Computed values

gas-phase dissociative ionization e⁻ + GeMe(NH2)2 → Ge(NH2)2⁺ + CH3 + 2 e⁻ by ωB97M-V//ωB97X-D3(BJ) (remark: not checked against measurements) => thermochemical threshold E_th(0 K) 9.66 eV
vacuum-separated HfO2 (011) slab containing 8 cation planes and constructed from the non-centrosymmetric orthorhombic structure (space group Pca2_1), polar axis c, with 1 × (3 O replaced by 2 N) on each face per 37 Å² cell by HSE06 on r2SCAN+rVV10 geometries (remark: not checked against measurements; includes the effect of the field from its faces' net charge) => excess energy normalised to surface area, averaged over both sides, taking the crystal and free NH3 and H2O at 0 K as zero 3.389 J/m^2, formation energy relative to bulk monoclinic P21/c and gas-phase NH3 and H2O at 0 K 1054.4 meV per cation
Hf0.5Zr0.5O2 in the antipolar Pbca structure with a cation-site Ti doping level of 6.25%, clamped to the polar phase's (111) plane at -3% biaxial strain, in its own lowest orientation, one quasi-random Hf15Zr15Ti2O64 cell by r2SCAN+rVV10 => CN_eff(O) 3.4, mean bond length of oxygen atoms 2.108 Å
single copper atom on the (10-10) face of ruthenium by transition-state theory on r2SCAN+rVV10 with PBEsol's prefactor (remark: this method missed its lab check on barriers; the slab's magnetism may be an artefact) => site-to-site jump frequency per path along the second-easiest direction at 25 °C 0.010 s⁻¹, site-to-site jump frequency per path along the second-easiest direction at 100 °C 8.2 s⁻¹, site-to-site jump frequency per path along the second-easiest direction at 250 °C 17000 s⁻¹, site-to-site jump frequency per path along the second-easiest direction at 400 °C 1.2e+06 s⁻¹
ZrN [Fm-3m], Cu on N's site, rich limits set by the pure elements or spontaneous vacancies, ignoring other compounds by RPBE on r2SCAN geometries (remark: not checked against measurements) => Cu impurity formation energy in the Zr-rich limit, referenced to bulk Cu 2.45 eV, Cu impurity formation energy in the N-rich limit, referenced to bulk Cu 4.42 eV
amorphous Si3N4 surface with 4.3 F atoms and 4.3 NH groups per nm², reaction F* + RuO4 → RuO4F* (bound by one of its O in the place of that F), 1.16 nm² cell by r2SCAN+rVV10 (remark: its edge-sharing tetrahedra may be unusually reactive; one patch of a glass that a learned potential made; the slab has a lower form) => length of the Ru-F bond created by the reaction, measured in the product 2.03 Å, length of the O-Si bond created by the reaction, measured in the product 1.65 Å
wurtzite-type Al0.67Sc0.33N(0001) capacitor with Si-terminated NiSi2(111) electrodes at zero bias, 8 cation planes thick, ordered alloy with zigzag chains of the rarer cation, fluorite-type NiSi2 strained to fit the film, abrupt single-domain model, polarized from bottom to top, with one N moved from the film's outermost layer into the electrode at the top interface, one per 83 Å², neutral cell by r2SCAN+rVV10 (remark: not checked against measurements; includes the electrode's rearranging) => film-to-electrode N transfer energy ΔE 4.77 eV
InGaZnO4 in the amorphous phase, O atom (bonded to 1 In, 1 Ga and 1 Zn; 2.69 Å from the defect) at interstitial H (charge -1; as a hydroxyl; nearest metals Zn at 2.4 Å, Zn at 2.5 Å, Ga at 2.5 Å, Ga at 2.5 Å and In at 2.8 Å) by r²SCAN (remark: not checked against measurements; a learned potential made the glass; metals trap two of the electrons, and in HSE06 such forms are almost never as stable as charge +1; without the cell's charged background, about 0.2 eV higher per unit of positive charge; with the core hole its sign may differ) => initial-state ΔBE(O 1s) vs. the O mean in the defect-free film -0.14 eV, O 1s BE shift (initial state only, same atom, defective minus pristine) -0.12 eV